First-principles data

Cs2I6Pt (Fm-3m), +0.8% biaxial strain in the (111) plane by GGA-PBEsol -> energy relative to the unstrained cell 0.344 meV/atom, mean in-plane stress, positive in tension 0.180 GPa
rock-salt PbSe (Fm-3m), +2% biaxial strain in the (001) plane, other dimensions held by PBE+rVV10L -> energy relative to the unstrained cell 9.175 meV/atom, mean in-plane stress, positive in tension 2.417 GPa
CuAu-I ordered As2GaIn, +1.5% biaxial strain in the (001) plane by PBE+D3(BJ) -> energy relative to the unstrained cell 3.206 meV/atom, mean in-plane stress, positive in tension 1.224 GPa
ZnBi (Pbca), +0.8% biaxial strain in the (001) plane by SevenNet-l3i5 (machine-learned potential) -> energy relative to the unstrained cell 0.441 meV/atom, mean in-plane stress, positive in tension 0.297 GPa
GaS2Tl, freestanding sheet, +1% biaxial strain in its plane by GGA-PBEsol -> energy relative to the unstrained cell 1.287 meV/atom, mean in-plane stress, positive in tension 0.788 N/m
Cu5NiSn2 (Amm2), -2% biaxial strain in the (010) plane by r²SCAN (remark: doubtful) -> energy relative to the unstrained cell 5.028 meV/atom
AlAsIn2Sb2 (P3m1), +2% biaxial strain in the (0001) plane by GGA-PBEsol -> energy relative to the unstrained cell 7.590 meV/atom, mean in-plane stress, positive in tension 1.915 GPa
AlLaNbO6Pb (F-43m), -1.5% biaxial strain in the (001) plane by PET-MAD-S 1.6 (machine-learned potential) -> energy relative to the unstrained cell 5.576 meV/atom, mean in-plane stress, positive in tension -5.201 GPa
K4ZnCSe (R3m), -3% biaxial strain in the (0001) plane, other dimensions held by PET-OMat-S (machine-learned potential) -> energy relative to the unstrained cell 7.503 meV/atom, mean in-plane stress, positive in tension -1.329 GPa
C2HfTa (P2/m), +1.2% uniaxial strain along [100] by SevenNet-0 (machine-learned potential) -> energy relative to the unstrained cell 1.624 meV/atom, uniaxial stress, positive in tension 3.677 GPa
pyrite-type O2Sn (Pa-3), -1% biaxial strain in the (111) plane by GGA-PBE -> energy relative to the unstrained cell 2.895 meV/atom, mean in-plane stress, positive in tension -3.782 GPa
Mo3N4W (P3m1), +0.8% biaxial strain in the (0001) plane by PET-OMat-S (machine-learned potential) -> energy relative to the unstrained cell 2.860 meV/atom, mean in-plane stress, positive in tension 5.545 GPa